- Ca2GeSe4 in Cmmm: DFT-r2SCAN volume 27.9 Å³/atom
- carbon diselenide in P4₂/mnm: r²SCAN+rVV10+SOC volume 30.0 Å³/atom